Simulation summary

Ca₃PBrCl₂ (P4/mmm, tetragonal)
functional: r2SCAN meta-GGA
elastic stiffness c33: 104.8 GPa
elastic stiffness c44: 22.23 GPa
Poisson's ratio (Hill): 0.224
longitudinal wave velocity of the polycrystalline aggregate: 5.540 km s⁻¹
transverse elastic wave velocity in the polycrystal: 3.305 km s⁻¹
elastic Debye temperature θD: 362.2 K

Sr₄PBiO (I4mm, tetragonal)
functional: DFT (PBEsol)
elastic stiffness c33: 77.69 GPa
elastic stiffness c44: 25.12 GPa
Poisson's ratio (Hill): 0.237
longitudinal wave velocity of the polycrystalline aggregate: 4.049 km s⁻¹
transverse elastic wave velocity in the polycrystal: 2.379 km s⁻¹
elastic Debye temperature θD: 256.5 K

SrNi2SiGe (I4mm)
functional: HSE06 hybrid DFT
elastic stiffness c33: 79.22 GPa
elastic stiffness c44: 36.46 GPa
Poisson's ratio (Hill): 0.233
longitudinal wave velocity of the polycrystalline aggregate: 4.515 km s⁻¹
transverse elastic wave velocity in the polycrystal: 2.664 km s⁻¹
elastic Debye temperature θD: 339.5 K

TiCrN (titanium chromium nitride) (P4/nmm, tetragonal)
functional: HSE03
elastic stiffness c33: 515.7 GPa
elastic stiffness c44: 146.6 GPa
Poisson's ratio (Hill): 0.247
longitudinal wave velocity of the polycrystalline aggregate: 9.187 km s⁻¹
transverse elastic wave velocity in the polycrystal: 5.327 km s⁻¹
elastic Debye temperature θD: 814.0 K